Relaxed structures from a DFT study of interstitial C near the interface of Al2O3 on 4H-SiC(0001)

They can include metastable forms and reference structures, such as a clean host or a free molecule. Learned potentials proposed many of the starting structures, and made any amorphous part.

A periodic cell (Al50C76H4O81Si75), relaxed in r2SCAN:
286
Lattice="11.0974 0 0 -0.4268 11.0892 0 0.2194 0.2714 24.2736" pbc="T T T"
C 8.153 0.784 0.148
C 0.036 0.057 0.174
C 10.309 3.067 0.224
C 7.299 3.737 0.235
C 4.268 4.425 0.192
C 6.469 6.642 0.249
C 0.412 8.188 0.198
C 5.573 9.617 0.197
C 5.16 1.503 0.324
C 3.416 7.499 0.266
C 8.635 8.882 0.305
C 2.57 10.462 0.273
C 2.201 2.325 0.375
C 1.281 5.22 0.396
C 9.444 5.961 0.436
Si 6.468 0.252 0.819
Si 0.44 1.805 0.829
Si 8.592 2.507 0.799
Si 4.723 6.175 0.772
Si 6.867 8.384 0.826
Si 0.846 9.883 0.843
Si 8.99 10.662 0.833
Si 5.593 3.256 0.851
Si 7.718 5.436 0.917
Si 1.683 7.005 0.857
Si 3.905 9.194 0.894
Si 3.474 1.057 0.978
Si 2.624 4.039 1.011
Si 9.896 7.682 0.995
Si 10.69 4.723 1.056
C 6.455 0.283 2.737
C 0.477 1.774 2.748
C 8.589 2.508 2.733
C 4.72 6.212 2.715
C 6.884 8.422 2.739
C 9.015 10.651 2.746
C 3.461 1.042 2.825
C 5.591 3.254 2.759
C 7.721 5.458 2.803
C 1.739 6.954 2.773
C 3.874 9.19 2.774
C 0.896 9.913 2.754
C 2.607 4.007 2.856
C 10.706 4.723 2.888
C 9.872 7.687 2.853
Si 1.741 0.539 3.403
Si 9.86 1.284 3.382
Si 6.882 2.014 3.368
Si 3.901 2.772 3.435
Si 0.897 3.486 3.446
Si 8.986 4.22 3.436
Si 6.005 4.983 3.392
Si 3.032 5.746 3.416
Si 8.15 7.191 3.414
Si 5.167 7.934 3.367
Si 2.17 8.68 3.399
Si 10.29 9.426 3.409
Si 7.307 10.149 3.376
Si 4.33 10.895 3.412
Si 0.051 6.462 3.461
C 1.752 0.542 5.301
C 9.865 1.287 5.29
C 6.876 2.018 5.28
C 3.895 2.764 5.319
C 0.904 3.491 5.329
C 9 4.233 5.323
C 6.012 4.986 5.293
C 3.036 5.731 5.313
C 0.053 6.457 5.341
C 8.152 7.2 5.308
C 5.166 7.938 5.279
C 2.179 8.677 5.302
C 10.294 9.427 5.304
C 7.305 10.151 5.282
C 4.318 10.894 5.302
Si 6.453 0.292 5.912
Si 3.462 1.036 5.922
Si 0.474 1.768 5.932
Si 8.577 2.508 5.922
Si 5.606 3.258 5.918
Si 2.613 3.999 5.932
Si 10.715 4.727 5.942
Si 7.723 5.476 5.923
Si 4.743 6.22 5.926
Si 1.758 6.955 5.945
Si 9.864 7.699 5.927
Si 6.871 8.431 5.919
Si 3.89 9.169 5.923
Si 0.904 9.907 5.929
Si 9.009 10.652 5.915
C 6.443 0.289 7.802
C 3.464 1.04 7.81
C 0.482 1.769 7.821
C 8.575 2.509 7.814
C 5.612 3.263 7.808
C 2.617 3.998 7.822
C 10.72 4.728 7.829
C 7.738 5.482 7.806
C 4.749 6.22 7.82
C 1.761 6.949 7.834
C 9.869 7.702 7.809
C 6.871 8.43 7.813
C 3.889 9.172 7.825
C 0.911 9.902 7.821
C 9.008 10.651 7.804
Si 8.14 0.78 8.431
Si 5.176 1.534 8.425
Si 2.193 2.272 8.444
Si 10.286 2.994 8.438
Si 7.317 3.771 8.442
Si 4.329 4.492 8.436
Si 9.443 5.982 8.441
Si 8.579 8.924 8.438
Si 10.724 11.128 8.435
Si 1.333 5.221 8.457
Si 6.462 6.702 8.457
Si 3.467 7.447 8.458
Si 0.477 8.177 8.457
Si 5.597 9.657 8.463
Si 2.613 10.413 8.457
C 8.117 0.77 10.325
C 5.177 1.551 10.304
C 10.273 2.98 10.326
C 4.334 4.486 10.335
C 9.464 5.998 10.316
C 8.575 8.927 10.319
C 10.727 11.116 10.323
C 2.199 2.283 10.359
C 7.331 3.792 10.352
C 1.337 5.207 10.365
C 6.473 6.692 10.35
C 3.461 7.443 10.36
C 0.489 8.17 10.364
C 5.59 9.649 10.378
C 2.617 10.432 10.37
Si 0.48 1.76 10.904
Si 8.549 2.489 10.883
Si 5.637 3.268 10.901
Si 2.631 4.005 10.944
Si 10.7 4.724 10.938
Si 4.768 6.215 10.949
Si 8.993 10.646 10.894
Si 6.404 0.293 10.982
Si 3.487 1.079 10.977
Si 7.797 5.525 11.022
Si 1.756 6.921 10.968
Si 9.861 7.718 10.965
Si 6.879 8.411 11.004
Si 3.881 9.166 10.962
Si 0.914 9.896 10.963
H 0.537 1.696 12.382
H 4.731 6.182 12.443
O 8.383 2.412 12.535
O 10.604 4.677 12.523
O 9.049 10.711 12.533
O 6.169 0.361 12.615
O 5.656 3.22 12.581
O 2.8 4.031 12.633
O 1.849 6.881 12.638
O 9.747 7.887 12.626
O 6.918 8.251 12.603
O 3.751 9.255 12.623
O 0.917 9.735 12.619
O 3.614 1.205 12.668
O 8.04 5.644 12.668
Al 4.118 3.001 13.525
Al 4.25 10.86 13.504
Al 9.289 4.183 13.601
Al 8.105 7.4 13.584
Al 2.114 8.502 13.644
Al 9.522 1.037 13.726
Al 10.092 9.424 13.684
Al 6.919 2.346 13.753
Al 2.574 5.471 13.915
O 10.26 2.632 14.029
O 10.4 11.097 14.429
O 7.951 1.02 14.606
O 5.121 1.967 14.642
O 7.721 3.769 14.582
O 8.685 8.871 14.637
O 2.756 10.181 14.593
O 3.955 4.427 14.727
O 2.958 7.123 14.704
O 0.522 8.871 14.78
Al 1.006 10.786 14.812
Al 0.58 2.939 14.934
O 1.269 4.591 14.913
O 9.77 5.23 15.013
O 5.189 10.482 15.141
O 1.71 1.565 15.232
O 7.598 6.793 15.236
Al 7.926 5.121 15.742
Al 6.727 11.168 15.817
Al 0.12 5.507 15.988
Al 3.882 9.629 16.087
Al 4.79 1.382 16.274
Al 8.151 8.355 16.261
Al 4.467 4.436 16.421
O 1.032 6.893 16.518
Al 2.896 7.186 16.472
O 10.869 2.577 16.577
Al 0.407 8.577 16.65
O 0.577 10.613 16.655
O 6.253 4.421 16.753
O 2.365 8.9 16.816
Al 0.884 1.284 16.854
O 6.446 1.402 16.905
O 4.582 8.029 16.853
O 7.409 9.999 16.918
O 3.51 11.123 17.026
O 4.114 2.807 17.145
O 9.736 8.347 17.146
O 8.939 5.114 17.275
O 3.277 5.558 17.262
Al 6.78 2.987 17.737
O 0.375 4.766 17.654
O 7.298 7.424 17.721
Al 10.021 3.649 17.809
Al 1.943 10.43 17.873
O 1.953 1.203 18.227
O 8.445 2.81 18.187
Al 5.672 7.851 18.263
Al 1.909 5.2 18.438
Al 8.616 6.435 18.38
O 9.503 0.373 18.647
Al 3.355 2.196 18.634
O 0.702 8.814 18.57
Al 7.263 10.411 18.747
O 5.612 9.571 18.894
Al 10.004 8.857 19.011
O 2.387 3.597 19.209
C 10.11 10.845 19.183
O 10.55 2.793 19.327
O 6.056 3.487 19.38
O 9.858 7.091 19.427
O 2.668 10.07 19.397
O 4.587 1.205 19.499
O 5.38 6.497 19.548
Al 8.993 1.81 19.601
O 8.187 9.206 19.648
O 7.269 0.928 19.662
O 1.765 6.433 19.729
Al 4.325 10.482 19.69
O 8.108 5.436 19.759
Al 1.866 8.368 19.84
Al 6.438 5.122 19.98
Al 0.999 2.869 20.113
Al 5.91 2.044 20.487
O 3.503 8.204 20.541
Al 9.439 6.204 20.948
O 1.578 1.422 20.999
Al 4.447 6.925 21.101
O 10.193 9.506 21.098
Al 11.126 0.245 21.245
O 0.711 4.194 21.217
O 9.573 1.275 21.279
Al 8.48 9.1 21.445
Al 1.507 5.823 21.471
O 1.413 8.966 21.511
O 4.531 10.369 21.462
O 4.432 2.576 21.62
O 3.44 5.506 21.639
O 8.27 7.303 21.7
O 7.19 2.365 21.832
O 6.423 5.144 21.817
O 11.007 6.793 21.766
O 5.762 7.904 21.889
O 9.247 4.637 22.018
Al 3.038 9.356 22.033
O 7.289 10.36 21.984
Al 2.989 1.461 22.109
Al 8.252 0.946 22.424
Al -0.042 8.534 22.506
Al 5.767 9.621 22.504
Al 7.645 3.958 22.55
Al 3.946 4.078 22.628
Al 6.881 6.773 22.602
Al 10.852 4.188 22.74
O 2.733 10.97 23.022
O -0.109 11.295 23.005
O 3.536 8.045 23.105
O 2.613 2.822 23.182
O 1.242 5.237 23.248
O 9.269 9.019 23.18
H 5.36 1.767 23.503
H 9.719 6.286 23.622

A periodic cell (Al50C76H4O81Si75), relaxed in r2SCAN:
286
Lattice="11.0974 0 0 -0.4268 11.0892 0 0.2194 0.2714 24.2736" pbc="T T T"
C 0.026 0.045 0.142
C 8.14 0.783 0.15
C 10.297 3.067 0.216
C 7.286 3.737 0.232
C 4.257 4.434 0.189
C 6.457 6.646 0.239
C 0.404 8.196 0.185
C 5.561 9.621 0.192
C 5.15 1.509 0.322
C 3.401 7.507 0.266
C 8.629 8.884 0.277
C 2.562 10.473 0.28
C 2.192 2.333 0.365
C 1.266 5.227 0.38
C 9.434 5.963 0.426
Si 6.454 0.255 0.823
Si 0.432 1.802 0.805
Si 8.58 2.509 0.798
Si 4.712 6.183 0.772
Si 6.86 8.388 0.816
Si 0.839 9.886 0.842
Si 8.984 10.662 0.823
Si 5.58 3.263 0.853
Si 7.708 5.441 0.911
Si 1.67 7.011 0.853
Si 3.895 9.2 0.897
Si 3.465 1.066 0.98
Si 2.611 4.047 1.004
Si 9.89 7.685 0.983
Si 10.68 4.727 1.052
C 6.448 0.287 2.735
C 0.47 1.772 2.729
C 8.582 2.511 2.728
C 4.713 6.218 2.711
C 6.881 8.426 2.728
C 0.89 9.917 2.749
C 9.009 10.652 2.734
C 3.454 1.05 2.824
C 5.583 3.26 2.757
C 2.598 4.014 2.847
C 7.714 5.462 2.795
C 1.73 6.958 2.767
C 9.865 7.691 2.841
C 3.869 9.195 2.773
C 10.698 4.726 2.881
Si 1.735 0.543 3.4
Si 9.855 1.286 3.376
Si 6.875 2.019 3.369
Si 3.894 2.779 3.436
Si 0.89 3.487 3.439
Si 8.979 4.224 3.434
Si 6 4.989 3.391
Si 3.025 5.751 3.414
Si 8.144 7.195 3.411
Si 5.163 7.939 3.366
Si 2.164 8.684 3.399
Si 10.284 9.428 3.406
Si 7.302 10.152 3.373
Si 4.323 10.9 3.414
Si 0.044 6.466 3.458
C 1.749 0.546 5.295
C 9.863 1.291 5.284
C 6.873 2.023 5.277
C 3.893 2.77 5.318
C 0.901 3.494 5.322
C 8.997 4.238 5.32
C 6.01 4.991 5.291
C 3.033 5.735 5.309
C 0.05 6.462 5.335
C 8.15 7.203 5.304
C 5.166 7.942 5.276
C 2.177 8.681 5.298
C 10.291 9.43 5.299
C 7.304 10.155 5.277
C 4.317 10.899 5.301
Si 6.453 0.297 5.912
Si 3.46 1.04 5.923
Si 0.472 1.772 5.931
Si 8.575 2.513 5.924
Si 5.605 3.264 5.92
Si 2.61 4.003 5.934
Si 10.713 4.731 5.942
Si 7.721 5.48 5.927
Si 4.742 6.224 5.928
Si 1.756 6.959 5.945
Si 9.861 7.703 5.929
Si 6.872 8.435 5.92
Si 3.889 9.172 5.923
Si 0.901 9.911 5.928
Si 9.008 10.656 5.915
C 6.449 0.295 7.799
C 3.466 1.043 7.807
C 0.484 1.773 7.818
C 8.577 2.516 7.814
C 5.614 3.269 7.808
C 2.617 4.001 7.822
C 10.722 4.734 7.827
C 7.738 5.486 7.811
C 4.75 6.223 7.819
C 1.762 6.952 7.832
C 9.869 7.706 7.81
C 6.874 8.435 7.811
C 3.892 9.175 7.821
C 0.912 9.904 7.816
C 9.012 10.657 7.803
Si 8.147 0.787 8.436
Si 5.18 1.54 8.423
Si 2.195 2.275 8.447
Si 10.289 3 8.437
Si 4.33 4.495 8.443
Si 9.445 5.986 8.448
Si 8.582 8.931 8.444
Si 10.728 11.131 8.437
Si 7.317 3.776 8.455
Si 1.335 5.225 8.462
Si 6.463 6.709 8.462
Si 3.469 7.45 8.46
Si 0.479 8.18 8.46
Si 5.602 9.663 8.462
Si 2.614 10.413 8.454
C 8.134 0.781 10.331
C 5.186 1.554 10.295
C 10.282 2.988 10.319
C 4.337 4.489 10.341
C 9.467 6.004 10.322
C 8.584 8.937 10.325
C 10.738 11.117 10.324
C 2.208 2.281 10.361
C 7.333 3.797 10.373
C 1.341 5.209 10.37
C 6.475 6.704 10.352
C 3.466 7.446 10.359
C 0.494 8.169 10.362
C 5.599 9.66 10.372
C 2.621 10.426 10.361
Si 0.484 1.763 10.906
Si 8.567 2.502 10.894
Si 5.633 3.268 10.923
Si 10.703 4.729 10.944
Si 9.009 10.655 10.915
Si 6.422 0.305 10.973
Si 3.5 1.067 10.963
Si 2.634 4.004 10.954
Si 7.798 5.54 11.04
Si 4.772 6.221 10.954
Si 1.764 6.923 10.977
Si 9.868 7.725 10.974
Si 6.886 8.424 11.008
Si 3.891 9.169 10.959
Si 0.921 9.89 10.967
H 0.515 1.713 12.382
H 4.736 6.19 12.447
O 10.605 4.669 12.529
O 6.219 0.392 12.609
O 3.649 1.159 12.642
O 8.449 2.431 12.554
O 5.628 3.196 12.597
O 2.789 4.017 12.639
O 1.856 6.878 12.647
O 9.765 7.902 12.633
O 6.931 8.288 12.607
O 3.785 9.261 12.611
O 0.921 9.712 12.622
O 9.094 10.731 12.552
O 8.024 5.696 12.675
Al 4.303 10.835 13.486
Al 4.048 2.911 13.555
Al 8.127 7.43 13.576
Al 6.931 2.323 13.731
Al 9.359 4.129 13.651
Al 2.06 8.499 13.685
Al 10.172 9.433 13.721
Al 9.587 1.048 13.754
Al 2.573 5.442 13.931
O 10.332 2.634 14.124
O 10.484 11.119 14.44
O 7.995 1.016 14.609
O 5.148 1.918 14.63
O 7.745 3.756 14.575
O 2.784 10.144 14.602
O 3.959 4.403 14.73
O 2.921 7.106 14.738
O 8.718 8.896 14.65
O 0.521 8.807 14.806
Al 1.121 11.008 14.818
O 2.003 1.665 14.912
Al 0.713 2.84 15.02
O 1.281 4.581 14.963
O 9.774 5.257 15.034
O 5.269 10.381 15.065
O 7.615 6.818 15.241
Al 7.927 5.127 15.703
Al 6.741 11.147 15.787
Al 0.138 5.514 15.989
Al 3.947 9.575 16.02
Al 4.816 1.433 16.274
Al 8.161 8.359 16.259
Al 4.48 4.468 16.41
Al 2.88 7.187 16.5
O 10.956 2.452 16.625
O 1.015 6.901 16.643
O 0.706 10.68 16.609
O 6.269 4.451 16.743
Al 0.42 8.646 16.669
O 4.597 7.997 16.833
O 6.484 1.416 16.88
O 2.383 8.903 16.876
O 7.383 9.988 16.939
O 3.679 11.082 16.973
O 4.197 2.851 17.172
O 9.723 8.445 17.176
O 8.884 5.003 17.272
O 3.273 5.562 17.273
Al 0.567 1.081 17.431
Al 6.795 3.002 17.712
O 0.335 4.727 17.658
O 7.296 7.378 17.732
Al 2.135 10.561 17.747
Al 10.028 3.57 17.774
O 2.15 1.245 18.16
O 8.454 2.748 18.241
Al 5.664 7.82 18.253
Al 1.865 5.248 18.415
Al 8.52 6.285 18.387
O 0.525 8.949 18.648
O 9.484 0.249 18.684
Al 3.421 2.295 18.662
Al 7.241 10.367 18.757
O 5.608 9.522 18.931
C 10.776 0.407 19.043
Al 9.9 8.681 19.043
O 2.386 3.653 19.23
O 10.598 2.651 19.303
O 2.674 10.065 19.314
O 6.026 3.462 19.365
O 9.813 6.944 19.38
O 4.584 1.198 19.514
Al 8.897 1.717 19.644
O 5.331 6.488 19.554
O 8.194 9.145 19.608
O 7.223 0.875 19.676
O 1.716 6.495 19.701
Al 4.319 10.47 19.691
O 8.032 5.36 19.794
Al 1.811 8.47 19.813
Al 6.356 5.093 20.003
Al 1.022 2.909 20.143
Al 5.89 2.029 20.489
O 3.431 8.231 20.566
O 1.572 1.454 21.02
Al 9.405 6.175 20.962
O 10.149 9.512 20.98
Al 4.39 6.95 21.092
Al 11.103 0.238 21.197
O 0.635 4.248 21.182
O 9.533 1.245 21.294
Al 1.463 5.873 21.445
Al 8.458 9.094 21.434
O 1.371 9.09 21.491
O 4.504 10.376 21.465
O 4.422 2.601 21.613
O 3.397 5.523 21.627
O 10.975 6.854 21.739
O 8.228 7.294 21.671
O 7.18 2.354 21.819
O 6.367 5.125 21.836
O 5.722 7.901 21.881
O 9.219 4.64 22.03
Al 3.004 9.381 22.05
O 7.261 10.342 21.962
Al 2.993 1.48 22.112
Al 8.222 0.925 22.444
Al -0.064 8.609 22.491
Al 5.736 9.614 22.503
Al 7.615 3.951 22.553
Al 3.935 4.107 22.624
Al 6.842 6.768 22.592
Al 10.83 4.204 22.746
O 2.724 10.997 23.033
O -0.145 11.179 22.97
O 3.503 8.059 23.106
O 9.255 9.018 23.141
O 2.602 2.848 23.172
O 1.207 5.262 23.226
H 5.35 1.773 23.501
H 9.712 6.297 23.613

A periodic cell (Al50C76H4O81Si75, charge +1, net moment 1 μB), relaxed in r2SCAN:
286
Lattice="11.0974 0 0 -0.4268 11.0892 0 0.2194 0.2714 24.2736" pbc="T T T"
C 8.166 0.778 0.133
C 10.316 3.061 0.235
C 7.303 3.726 0.231
C 4.271 4.417 0.188
C 6.477 6.637 0.238
C 0.421 8.184 0.203
C 5.581 9.611 0.192
C 0.041 0.071 0.26
C 5.165 1.496 0.319
C 3.425 7.488 0.263
C 8.654 8.885 0.291
C 2.571 10.455 0.281
C 2.2 2.318 0.379
C 1.284 5.218 0.397
C 9.449 5.957 0.435
Si 6.475 0.247 0.815
Si 8.598 2.502 0.804
Si 4.731 6.167 0.772
Si 6.878 8.379 0.817
Si 0.446 1.816 0.88
Si 5.596 3.25 0.854
Si 7.722 5.43 0.916
Si 1.694 7 0.865
Si 3.913 9.186 0.895
Si 0.854 9.877 0.871
Si 8.991 10.659 0.859
Si 3.479 1.052 0.98
Si 2.627 4.034 1.014
Si 9.902 7.678 1
Si 10.695 4.722 1.066
C 6.461 0.281 2.732
C 8.593 2.505 2.735
C 4.727 6.209 2.712
C 6.894 8.421 2.731
C 3.464 1.041 2.825
C 0.483 1.783 2.777
C 5.594 3.252 2.758
C 7.725 5.455 2.8
C 1.745 6.954 2.776
C 3.879 9.187 2.772
C 0.901 9.91 2.769
C 9.016 10.651 2.759
C 2.61 4.007 2.857
C 10.71 4.724 2.894
C 9.876 7.687 2.853
Si 1.747 0.54 3.417
Si 9.862 1.285 3.398
Si 6.885 2.012 3.372
Si 3.905 2.772 3.439
Si 8.989 4.219 3.441
Si 6.01 4.98 3.394
Si 3.039 5.745 3.42
Si 8.154 7.188 3.417
Si 5.175 7.932 3.365
Si 2.176 8.678 3.409
Si 10.292 9.424 3.421
Si 7.309 10.146 3.384
Si 4.335 10.894 3.412
Si 0.902 3.492 3.464
Si 0.056 6.463 3.467
C 1.756 0.543 5.309
C 9.867 1.288 5.299
C 6.879 2.018 5.282
C 3.898 2.765 5.322
C 0.908 3.496 5.341
C 9.003 4.233 5.327
C 6.016 4.986 5.294
C 3.04 5.732 5.316
C 0.056 6.459 5.345
C 8.156 7.2 5.31
C 5.171 7.938 5.278
C 2.184 8.678 5.308
C 10.297 9.426 5.311
C 7.307 10.15 5.286
C 4.322 10.894 5.301
Si 6.455 0.293 5.916
Si 3.466 1.036 5.927
Si 0.477 1.77 5.94
Si 8.579 2.509 5.929
Si 5.61 3.258 5.921
Si 2.618 4.001 5.939
Si 7.726 5.476 5.928
Si 4.748 6.22 5.928
Si 9.867 7.699 5.935
Si 6.875 8.43 5.923
Si 3.895 9.169 5.926
Si 0.907 9.907 5.937
Si 9.011 10.652 5.923
Si 10.717 4.729 5.95
Si 1.762 6.956 5.951
C 6.446 0.291 7.805
C 3.467 1.042 7.814
C 0.484 1.771 7.827
C 8.578 2.511 7.819
C 5.614 3.265 7.811
C 2.62 4 7.827
C 10.721 4.731 7.836
C 7.74 5.484 7.811
C 4.752 6.222 7.822
C 1.762 6.951 7.841
C 9.871 7.704 7.817
C 6.873 8.431 7.817
C 3.892 9.173 7.827
C 0.914 9.903 7.827
C 9.011 10.652 7.811
Si 8.142 0.782 8.435
Si 5.178 1.536 8.428
Si 2.196 2.274 8.448
Si 10.288 2.997 8.443
Si 7.319 3.774 8.446
Si 4.332 4.494 8.439
Si 9.445 5.984 8.449
Si 8.58 8.925 8.444
Si 10.726 11.13 8.441
Si 1.335 5.223 8.461
Si 6.464 6.703 8.461
Si 3.47 7.449 8.46
Si 0.479 8.181 8.466
Si 5.6 9.659 8.466
Si 2.616 10.415 8.46
C 8.119 0.773 10.329
C 5.179 1.554 10.308
C 10.274 2.984 10.333
C 4.335 4.488 10.339
C 9.465 6.002 10.326
C 8.575 8.929 10.326
C 10.728 11.119 10.331
C 2.201 2.285 10.363
C 7.333 3.795 10.358
C 1.337 5.21 10.37
C 6.473 6.695 10.356
C 3.463 7.446 10.362
C 0.49 8.177 10.379
C 5.591 9.653 10.383
C 2.62 10.434 10.373
Si 0.481 1.764 10.908
Si 8.55 2.492 10.884
Si 5.637 3.271 10.902
Si 2.632 4.007 10.944
Si 10.702 4.728 10.944
Si 8.994 10.649 10.896
Si 6.407 0.297 10.983
Si 3.489 1.081 10.977
Si 7.797 5.528 11.027
Si 4.768 6.217 10.952
Si 1.759 6.923 10.967
Si 9.861 7.723 10.975
Si 6.878 8.414 11.008
Si 3.883 9.168 10.961
Si 0.918 9.905 10.971
H 0.541 1.699 12.387
H 4.725 6.184 12.448
O 8.382 2.414 12.538
O 10.607 4.683 12.531
O 9.046 10.713 12.539
O 6.174 0.37 12.62
O 5.653 3.223 12.583
O 2.796 4.031 12.636
O 1.855 6.884 12.64
O 9.738 7.896 12.64
O 6.909 8.253 12.609
O 3.751 9.256 12.625
O 0.931 9.764 12.636
O 3.615 1.202 12.672
O 8.039 5.646 12.679
Al 4.114 3.001 13.522
Al 4.252 10.86 13.495
Al 9.28 4.187 13.595
Al 8.094 7.402 13.586
Al 2.119 8.503 13.636
Al 9.515 1.048 13.72
Al 6.912 2.344 13.745
Al 10.061 9.436 13.691
Al 2.577 5.48 13.903
O 10.253 2.641 14.03
O 10.386 11.106 14.44
O 7.951 1.023 14.61
O 5.119 1.972 14.644
O 7.714 3.767 14.585
O 8.656 8.886 14.649
O 2.756 10.17 14.603
O 3.952 4.432 14.727
O 2.948 7.132 14.711
O 0.508 8.877 14.78
Al 1.002 10.784 14.762
Al 0.589 2.956 14.899
O 1.271 4.608 14.911
O 9.764 5.23 15.02
O 5.183 10.483 15.142
O 1.726 1.578 15.187
O 7.596 6.799 15.255
Al 7.929 5.12 15.732
Al 6.721 11.167 15.805
Al 0.12 5.51 15.985
Al 3.872 9.619 16.074
Al 4.791 1.376 16.265
Al 8.132 8.35 16.263
Al 4.461 4.437 16.415
O 1.013 6.904 16.527
Al 2.875 7.181 16.474
O 10.9 2.596 16.563
Al 0.403 8.595 16.634
O 0.594 10.633 16.643
Al 0.933 1.312 16.807
O 6.244 4.434 16.761
O 4.567 8.014 16.845
O 2.355 8.899 16.847
O 6.444 1.399 16.904
O 7.366 9.993 16.936
O 3.521 11.113 17.032
O 4.123 2.804 17.148
O 9.724 8.39 17.144
O 8.929 5.108 17.277
O 3.266 5.555 17.267
Al 6.771 2.991 17.717
O 0.37 4.774 17.667
Al 10.028 3.648 17.792
O 7.284 7.435 17.758
Al 1.958 10.455 17.855
O 1.965 1.221 18.214
O 8.438 2.824 18.179
O 9.608 0.479 18.327
Al 5.624 7.79 18.26
Al 1.909 5.195 18.446
Al 8.571 6.396 18.393
Al 3.377 2.195 18.638
O 0.653 8.828 18.591
Al 7.138 10.347 18.732
C 10.062 10.898 18.849
O 5.563 9.504 18.933
Al 9.986 8.81 18.983
O 2.391 3.586 19.226
O 10.542 2.765 19.318
O 6.047 3.458 19.377
O 9.814 7.081 19.424
O 2.607 10.089 19.413
O 4.601 1.166 19.5
Al 8.982 1.793 19.55
O 7.326 0.876 19.598
O 5.347 6.463 19.553
O 8.272 9.321 19.612
O 1.756 6.437 19.733
Al 4.274 10.43 19.721
O 8.08 5.417 19.778
Al 1.847 8.372 19.842
Al 6.409 5.095 19.993
Al 0.99 2.859 20.107
Al 5.899 2.024 20.484
O 3.507 8.226 20.516
O 1.525 1.368 20.988
Al 9.417 6.197 20.955
Al 4.423 6.931 21.114
O 10.253 9.591 21.062
O 9.596 1.157 21.185
O 0.705 4.176 21.22
Al 11.154 0.241 21.42
Al 8.527 9.148 21.439
Al 1.502 5.81 21.47
O 1.42 8.93 21.533
O 4.526 10.365 21.483
O 4.415 2.557 21.614
O 3.428 5.497 21.635
O 10.991 6.789 21.75
O 8.275 7.35 21.683
O 7.231 2.345 21.781
O 6.426 5.135 21.823
O 5.76 7.898 21.869
O 9.247 4.636 22.023
O 7.286 10.352 21.96
Al 2.963 1.447 22.118
Al 3.036 9.347 22.057
Al 8.27 0.927 22.408
Al -0.023 8.49 22.521
Al 5.771 9.607 22.507
Al 7.646 3.948 22.551
Al 3.932 4.07 22.634
Al 6.887 6.78 22.59
Al 10.856 4.186 22.756
O 2.704 10.956 23.021
O 0.335 0.358 23.098
O 3.547 8.019 23.093
O 2.589 2.817 23.176
O 1.234 5.248 23.245
O 9.321 9.08 23.156
H 5.36 1.759 23.498
H 9.725 6.278 23.621
